When RuCrF7 (P-1, no. 2) is calculated with r2SCAN+U (remark: the magnetic order is undecided), the net moment is 0.1 μB/atom.
When Li2I2O8 (P1, no. 1) is calculated with DFT-PBEsol (remark: the magnetic order is undecided), the net moment is 0.1 μB/atom.
We ran r2SCAN+U on CoBrCl (Pna21) and found that its net moment is 0.0 μB/atom.
When Ni2Yb2O7 (Fd-3m, no. 227) is calculated with r2SCAN+U (remark: the magnetic order is undecided), the net moment is 0.2 μB/atom.
We ran DFT-r2SCAN on La3Lu4YO12 (Pm) and found that its net moment is 0.0 μB/atom.
When Rb2Te3 (Immm, no. 71) is calculated with r2SCAN+rVV10, the net moment is 0.0 μB/atom.
We ran DFT-r2SCAN on Rh4Hf3Ge4 (Immm, no. 71) and found that its net moment is 0.0 μB/atom.
When FeMgP8 (P-1, no. 2) is calculated with r2SCAN+rVV10, the net moment is 0.0 μB/atom.
We ran DFT-PBE on HfSeS (P3m1, no. 156) and found that its net moment is 0.0 μB/atom.
We ran r2SCAN+U on PdMoF8 (Ima2) and found that its net moment is 0.0 μB/atom.
When RbAuF4 (Pm-3m) is calculated with DFT-r2SCAN, the net moment is 0.0 μB/atom.
When LiCu3O4 (P-1) is calculated with DFT-r2SCAN, the net moment is 0.0 μB/atom.
We ran r2SCAN+D4 on GeAsTe (R3m) and found that its net moment is 0.0 μB/atom.
When VCdLiF6 (P-31c, no. 163) is calculated with r2SCAN+U (remark: the magnetic order is undecided), the net moment is 0.2 μB/atom.
When lithium beryllium phosphate (Pc, no. 7) is calculated with DFT-r2SCAN, the net moment is 0.0 μB/atom.
When Zn2GdCaGe2 (P-3m1, no. 164) is calculated with DFT-r2SCAN, the net moment is 1.2 μB/atom.
When InMgKSb2 (I-4m2, no. 119) is calculated with r2SCAN+rVV10, the net moment is 0.0 μB/atom.
When LuOSH (P4/nmm, no. 129) is calculated with r2SCAN+rVV10, the net moment is 0.0 μB/atom.
We ran r2SCAN+D4 on SbNH3Cl7 (R3, no. 146) and found that its net moment is 0.0 μB/atom.
When La2NaPS2 (P63/mmc, no. 194) is calculated with DFT-r2SCAN, the net moment is 0.0 μB/atom.
When K3Bi2Br9 (P321) is calculated with r2SCAN+rVV10, the net moment is 0.0 μB/atom.
When lithium tetrafluoronickelate(II) (P2, no. 3) is calculated with DFT-r2SCAN (remark: the magnetic order is undecided), the net moment is 0.2 μB/atom.
We ran DFT-r2SCAN on Mn2CsAsS (Cmcm, no. 63) and found that its net moment is 0.0 μB/atom.
We ran DFT-PBE on scandium aluminate perovskite and found that its net moment is 0.0 μB/atom.